Computed values

r2SCAN meta-GGA predicts that Sc4GaS3 (I4/mmm) has a mean atomic volume of 19 Å³ per atom.
r2SCAN+U+rVV10 predicts that trigonal NiS2O6F2 (#147) has a mean atomic volume of 13 Å³ per atom.
r2SCAN meta-GGA predicts that hexagonal Hf6BeBi2 (#189) has a mean atomic volume of 21 Å³ per atom.
r2SCAN meta-GGA gives monoclinic CaAg3In2 (#12) a mean atomic volume of 22 Å³ per atom.